DFT results

Q: What does MACE-MPA-0 (machine-learned potential) give for rhombohedral Ni₂BaSi (space group #166)?
A: The elastic constant C44 is 13.16 GPa, the Poisson's ratio (Hill average) is 0.315, the longitudinal speed of sound in a polycrystal is 4.350 km/s, the transverse speed of sound in a polycrystal is 2.262 km/s and the elastic Debye temperature is 276.4 K.

Task: estimate the DFT-PBEsol result for tetragonal PbZr₃O₈ (space group #121).
Answer: elastic constant C44 22.17 GPa, Poisson's ratio (Hill average) 0.377, longitudinal speed of sound in a polycrystal 5.796 km/s, transverse speed of sound in a polycrystal 2.576 km/s and elastic Debye temperature 382.5 K

Task: estimate the SevenNet-0 (machine-learned potential) result for tetragonal CuIn₂Co (space group #123) (remark: not the ground state).
Answer: elastic constant C44 31.56 GPa, Poisson's ratio (Hill average) 0.422, longitudinal speed of sound in a polycrystal 3.888 km/s, transverse speed of sound in a polycrystal 1.425 km/s and elastic Debye temperature 190.4 K

Task: estimate the DFT-HSE06 result for trigonal Co₂CdO₃ (space group #156) (remark: not the ground state).
Answer: elastic constant C44 23.32 GPa, largest spin moment on one atom 2.606 μB, Poisson's ratio (Hill average) 0.391, longitudinal speed of sound in a polycrystal 5.377 km/s, transverse speed of sound in a polycrystal 2.275 km/s and elastic Debye temperature 322.9 K

Task: estimate the PET-OMat-S (machine-learned potential) result for tetragonal Pt₄W (space group #87).
Answer: elastic constant C44 135.4 GPa, highest zone-centre vibration of the computed cell 167.4 cm⁻¹, Poisson's ratio (Hill average) 0.336, longitudinal speed of sound in a polycrystal 4.350 km/s, transverse speed of sound in a polycrystal 2.162 km/s and elastic Debye temperature 289.6 K

Task: estimate the MACE-MPA-0 (machine-learned potential) result for trigonal VTiTa₃N₅ (space group #156).
Answer: elastic constant C44 52.71 GPa, Poisson's ratio (Hill average) 0.329, longitudinal speed of sound in a polycrystal 6.329 km/s, transverse speed of sound in a polycrystal 3.194 km/s and elastic Debye temperature 489.8 K

Q: What does PET-OMAD-S (machine-learned potential) give for tetragonal PtRh (space group #129)?
A: The elastic constant C44 is 121.9 GPa, the Poisson's ratio (Hill average) is 0.320, the longitudinal speed of sound in a polycrystal is 5.006 km/s, the transverse speed of sound in a polycrystal is 2.575 km/s and the elastic Debye temperature is 354.2 K.

Q: What does PET-OMAD-S (machine-learned potential) give for trigonal InGa₃PBi₃ (space group #156)?
A: The elastic constant C44 is 15.47 GPa, the Poisson's ratio (Hill average) is 0.338, the longitudinal speed of sound in a polycrystal is 3.026 km/s, the transverse speed of sound in a polycrystal is 1.496 km/s and the elastic Debye temperature is 160.9 K.